{"compound": "amorphous SiO2 with 4.1 F atoms/nm²", "system": "C atom (in C3H6O; bonded to 3 H and C; C-C 1.52 Å) of reacted acetone (inserted into a surface Si-O bond), coverage 0.69 per nm²", "method": "r2SCAN+rVV10", "remark": "one small patch, and a learned potential made the glass; the surface is metastable, as it has a lower form; other products may be lower", "interatomic distance between bonded C and H atoms [angstrom]": 1.09, "height z (z = 0 at the top heavy atom of the adsorbate-free surface) [angstrom]": -0.3}